tetragonal HfPt<sub>2</sub>Si<sub>2</sub> (I4/mmm, No. 139) | HSE06 (remark: doubtful: it includes the strain energy of another functional's geometry) | ΔH<sub>f</sub>: -0.86 eV atom⁻¹
triclinic K<sub>3</sub>Pb<sub>2</sub>Cl<sub>8</sub> (P-1, No. 2) | r²SCAN | ΔH<sub>f</sub>: -1.62 eV atom⁻¹